Simulation summary

Within r²SCAN, tetragonal CdCa2Se2F2 in P-4m2 is found to have a mean atomic volume of 20.0 Å³/atom.
Within GGA-PBEsol, rhombohedral PdSrCl6 in R-3 is found to have a mean atomic volume of 25.0 Å³/atom.
TiWS2Te2 in P-6m2 (+2% uniaxial strain along [11-20]) was studied in r2SCAN+rVV10, where its mean atomic volume equals 22.6 Å³/atom.
Within r²SCAN, SnSiGe2 in Pmm2 (at 3 GPa) is found to have a mean atomic volume of 23.9 Å³/atom.